ordered In$_{0.125}$Al$_{0.875}$N in #8, As$_\text{Al}$, atomically ordered alloy, substitution at the 2a Wyckoff site, 4 neighbouring N atoms, average site–N distance 1.91 Å by r2SCAN -> distance from the As atom to its nearest neighbour, N (charge 0) 1.94 Å, displacement of the As atom from the lattice site (charge 0) 0.11 Å, distance from the As atom to its nearest neighbour, N (charge -1) 1.99 Å, displacement of the As atom from the lattice site (charge -1) 0.43 Å, distance from the As atom to its nearest neighbour, N (charge -2) 2.01 Å, displacement of the As atom from the lattice site (charge -2) 0.56 Å
wurtzite AlN in P63mc, As on N's site by DD-RSH-CAM -> distance from the As atom to its nearest neighbour, N (charge +6) 1.85 Å, displacement of the As atom from the lattice site (charge +6) 1.48 Å, distance from the As atom to its nearest neighbour, N (charge +3) 1.94 Å, displacement of the As atom from the lattice site (charge +3) 0.54 Å, distance from the As atom to its nearest neighbour, Al (charge +1) 2.27 Å, displacement of the As atom from the lattice site (charge +1) 0.14 Å
Si$_{2}$CN$_{4}$ (silicon carbodiimide nitride) in #41, As$_\text{C}$ by r2SCAN -> distance from the As atom to its nearest neighbour, N (charge 0) 1.68 Å, displacement of the As atom from the lattice site (charge 0) 0.72 Å, distance from the As atom to its nearest neighbour, N (charge -1) 1.72 Å, displacement of the As atom from the lattice site (charge -1) 0.80 Å
alpha-silicon nitride in #159, As$_\text{i}$ by r2SCAN -> distance from the As atom to its nearest neighbour, N (charge +3) 2.00 Å, distance from the As atom to its nearest neighbour, N (charge +2) 1.98 Å, distance from the As atom to its nearest neighbour, N (charge +1) 2.00 Å, distance from the As atom to its nearest neighbour, N (charge 0) 2.01 Å, distance from the As atom to its nearest neighbour, N (charge -1) 2.03 Å, distance from the As atom to its nearest neighbour, Si (charge -2) 2.54 Å